bare α-Al2O3 (0001) substrate, Ge atom (in Cl3Ge; bonded to 3 Cl, and to O of the surface) of reacted GeCl4 (split into Cl3Ge (on Al and O) and Cl (on Al)), areal coverage of 0.73 per square nanometer
functional: PBEsol ΔSCF on r2SCAN+rVV10 geometries
remark: its lab check passed, but had no case like this; a 3p hole stands in for the 3d one; other products may be lower; less sure, as electrons probably drifted into a level that the hole pulls down
Ge 3d5/2 BE (vs. E_vac of the adsorbate-free surface, one-point calibration to experiment): 37.94 eV

surface reaction CH2CH* → CH2C* + H* on the Al-terminated γ-TiAl(110) surface
functional: RPBE//rev-vdW-DF2
forward barrier E_a,fwd, referenced to the adsorbed reactant: 0.35 eV

dissociation of adsorbed CHC(O)CF(O)O into adsorbed CHC(O)CFO and O on Cu(111)
functional: RPBE//rev-vdW-DF2
remark: not checked against measurements
ΔE of reaction with adsorbates at infinite separation: -0.87 eV

Pca2₁ ZrO2 with 6.25% Si on the cation sites, Zr30Si2O64 SQS (one configuration), (001) film, in-plane strain -2% biaxial, single domain, long axis labelled 1, polarization axis labelled 3 with its sense taken from the fluorite parent
functional: DFT (r2SCAN)
remark: not checked against measurements
stress-form piezoelectric constant (e31): -1.15 C m⁻²
stress-form piezoelectric constant (e32): -1.75 C m⁻²
stress-form piezoelectric constant (e15): -0.19 C m⁻²
stress-form piezoelectric constant (e24): 1.01 C m⁻²